(100) Ir₂B₃ surface (No. 12), 15.7 Å thin film by PBE => γ_surf 1.26 J m-2
SnPt₂Se₆ (No. 164), P substituting for Se (site 1 of 3), substituted fraction x = 1/24 by PBE => mean density of states in a window of roughly ±0.4 eV centred on EF 0.160 states/eV per atom